{"compound": "Co2AsI", "space_group": "P-6m2, No. 187", "system": "(11-20) surface, t_film = 9.0 Å", "method": "BLYP", "density of states within about 0.2 eV of the Fermi energy [states/eV per atom]": 1.023}
{"compound": "AgZr2", "space_group": "I4/mmm, No. 139", "system": "(001) surface, t_film = 18.2 Å", "method": "GGA-PBE", "density of states within about 0.2 eV of the Fermi energy [states/eV per atom]": 1.098}
{"compound": "RhAsI", "space_group": "P3m1, No. 156", "method": "r²SCAN", "density of states within about 0.2 eV of the Fermi energy [states/eV per atom]": 0.470, "Fermi-surface average of vF [10⁵ m/s]": 5.127}
{"compound": "AgNiAl", "space_group": "I4mm, No. 107", "method": "GGA-PBE", "density of states within about 0.2 eV of the Fermi energy [states/eV per atom]": 0.398, "Fermi-surface average of vF [10⁵ m/s]": 7.148}
{"compound": "Nb2CN", "space_group": "P3m1", "system": "(11-20) surface, 9.8 Å film", "method": "GGA-PBEsol", "density of states within about 0.2 eV of the Fermi energy [states/eV per atom]": 0.571}
{"compound": "TaWSe4", "space_group": "C2/m", "system": "sheet, 1 layer", "method": "r²SCAN+D3(BJ)-ATM", "density of states within about 0.2 eV of the Fermi energy [states/eV per atom]": 0.497}
{"compound": "La2Ni2In", "space_group": "P4/mbm", "method": "GGA-PBEsol", "density of states within about 0.2 eV of the Fermi energy [states/eV per atom]": 0.657}
{"compound": "hcp lithium metal", "space_group": "P6_3/mmc, No. 194", "method": "GGA-PBEsol", "density of states within about 0.2 eV of the Fermi energy [states/eV per atom]": 0.492, "Fermi-surface average of vF [10⁵ m/s]": 7.659}
{"compound": "Ni2GeSi", "space_group": "Pmm2", "system": "(110) surface, 6.9 Å film", "method": "PW91", "density of states within about 0.2 eV of the Fermi energy [states/eV per atom]": 0.370}
{"compound": "MoReS4", "space_group": "C2/m, No. 12", "system": "nanosheet, number of layers: 1", "method": "LDA", "density of states within about 0.2 eV of the Fermi energy [states/eV per atom]": 0.517}
{"compound": "NbWGe2Si2", "space_group": "Cm, No. 8", "system": "(010) surface, t_film = 6.6 Å", "method": "GGA-PBEsol", "density of states within about 0.2 eV of the Fermi energy [states/eV per atom]": 0.546}
{"compound": "NbMoS4", "space_group": "Cm, No. 8", "system": "nanosheet, 3L", "method": "r²SCAN", "density of states within about 0.2 eV of the Fermi energy [states/eV per atom]": 0.445}
{"compound": "hafnium nitride", "space_group": "P6_3/mmc, No. 194", "system": "(10-10) surface, t_film = 10.8 Å", "method": "LDA", "density of states within about 0.2 eV of the Fermi energy [states/eV per atom]": 0.379}
{"compound": "Fe2Co2Ni", "space_group": "C2/m, No. 12", "system": "(001) surface, t_film = 16.4 Å", "method": "GGA-PBE", "density of states within about 0.2 eV of the Fermi energy [states/eV per atom]": 1.049, "spin polarisation near the Fermi level [%]": -68.75, "maximum atom-resolved spin moment [μ_B]": 2.890}
{"compound": "cobalt disilicide", "system": "(110) slab, ~9 Å thick, outermost Si replaced by Mo", "method": "GGA-PBEsol", "density of states within about 0.2 eV of the Fermi energy [states/eV per atom]": 0.944, "spin polarisation near the Fermi level [%]": -9.41, "maximum atom-resolved spin moment [μ_B]": 0.194}
{"compound": "B20 PtAl", "space_group": "P2_13, No. 198", "method": "WC", "remark": "doubtful", "density of states within about 0.2 eV of the Fermi energy [states/eV per atom]": 0.183}
{"compound": "Ni2P2S3Te3", "space_group": "Cm, No. 8", "system": "nanosheet, number of layers: 1", "method": "LDA", "density of states within about 0.2 eV of the Fermi energy [states/eV per atom]": 0.418}
{"compound": "face-centered cubic silver", "system": "(001) surface, t_film = 6.2 Å", "method": "LDA", "density of states within about 0.2 eV of the Fermi energy [states/eV per atom]": 0.363}
{"compound": "Fe5Co2Ni3", "space_group": "P2/m, No. 10", "system": "(110) surface, t_film = 4.3 Å", "method": "GGA-PBEsol", "density of states within about 0.2 eV of the Fermi energy [states/eV per atom]": 1.023, "spin polarisation near the Fermi level [%]": -66.50, "maximum atom-resolved spin moment [μ_B]": 2.798}
{"compound": "RuIr", "space_group": "R-3m, No. 166", "system": "(11-20) surface, t_film = 8.1 Å", "method": "GGA-PBEsol", "density of states within about 0.2 eV of the Fermi energy [states/eV per atom]": 1.332}
{"compound": "ZrTiSi4", "space_group": "F222", "method": "GGA-PBEsol", "density of states within about 0.2 eV of the Fermi energy [states/eV per atom]": 0.359}
{"compound": "SiAl2", "space_group": "P-3m1, No. 164", "system": "(10-10) surface, t_film = 12.3 Å", "method": "GGA-PBE", "density of states within about 0.2 eV of the Fermi energy [states/eV per atom]": 0.474}
{"compound": "MgNi2Sn", "space_group": "Fm-3m, No. 225", "system": "(110) surface, t_film = 8.7 Å", "method": "GGA-PBE", "density of states within about 0.2 eV of the Fermi energy [states/eV per atom]": 0.580}
{"compound": "L10 PdHg", "system": "(110) surface, t_film = 12.7 Å", "method": "r²SCAN", "density of states within about 0.2 eV of the Fermi energy [states/eV per atom]": 0.252}
{"compound": "Pd", "space_group": "Fm-3m", "system": "(001) surface, 9.8 Å film", "method": "r²SCAN", "density of states within about 0.2 eV of the Fermi energy [states/eV per atom]": 1.910}
{"compound": "W2GeSi3", "space_group": "Amm2, No. 38", "system": "(010) surface, t_film = 6.9 Å", "method": "GGA-PBE", "remark": "doubtful", "density of states within about 0.2 eV of the Fermi energy [states/eV per atom]": 0.624}
{"compound": "L11 PtAg", "space_group": "R-3m", "system": "(11-20) surface, 8.3 Å film", "method": "GGA-PBEsol", "remark": "doubtful", "density of states within about 0.2 eV of the Fermi energy [states/eV per atom]": 0.689}
{"compound": "TaW", "system": "(100) slab, ~11 Å thick, outermost W replaced by Ru", "method": "GGA-PBEsol", "density of states within about 0.2 eV of the Fermi energy [states/eV per atom]": 0.855}
{"compound": "Li4Ag2PbBi", "space_group": "R3m, No. 160", "system": "(11-20) surface, t_film = 7.1 Å", "method": "PBE+D3(BJ)", "remark": "doubtful", "density of states within about 0.2 eV of the Fermi energy [states/eV per atom]": 0.390}
{"compound": "Li3Mg2", "space_group": "C2/m", "system": "(010) surface, 9.6 Å film", "method": "GGA-PBE", "density of states within about 0.2 eV of the Fermi energy [states/eV per atom]": 0.489}
{"compound": "RuNiAl2", "space_group": "P4/mmm, No. 123", "system": "(110) surface, t_film = 10.5 Å", "method": "GGA-PBE", "density of states within about 0.2 eV of the Fermi energy [states/eV per atom]": 0.557}
{"compound": "WMoN2", "space_group": "Imm2, No. 44", "method": "optB88-vdW", "density of states within about 0.2 eV of the Fermi energy [states/eV per atom]": 0.539, "Fermi-surface average of vF [10⁵ m/s]": 5.661}